amorphous InGaZnO4 (cooled at 3 K/ps), Ga atom (bonded to 4 O; 3.22 Å from the defect) at interstitial H (charge -1; as a hydroxyl; nearest metals Zn at 2.5 Å, Zn at 2.6 Å, Ga at 2.7 Å, Zn at 2.8 Å and Ga at 3.2 Å) by r2SCAN meta-GGA (remark: not checked against measurements; a learned potential made the glass; metals trap two of the electrons, and in HSE06 such forms are almost never as stable as charge +1; includes a lasting rearrangement of the glass; without the cell's charged background, about 0.2 eV higher per unit of positive charge; with the core hole its sign may differ) => initial-state Ga 1s binding-energy shift (relative to its element's mean in the defect-free film) 0.02 eV, initial-state Ga 1s binding-energy shift (relative to the same atom without the defect) 0.33 eV